Calculated properties

| Crystal | Case | Functional | Remark | Initial-state Ga 1s core-level shift (CLS) from the mean Ga binding energy in the defect-free film [eV] | Defect-induced initial-state shift in the Ga 1s binding energy of the same atom [eV] |
|---|---|---|---|---|---|
| a-InGaZnO4 (low density, 5.53 g/cc) | Ga atom (bonded to 4 O; 2.92 Å from the defect) at an O vacancy holding one H (charge +1; as H on metal; the missing O was bonded to 2 In and 1 Ga; nearest metals In at 2.0 Å, In at 2.2 Å, Ga at 2.9 Å, Ga at 3.1 Å and Zn at 3.2 Å) | DFT (r2SCAN) | not checked against measurements; a learned potential made the glass; without the cell's charged background, about 0.2 eV higher per unit of positive charge; with the core hole its sign may differ | -0.11 | -0.06 |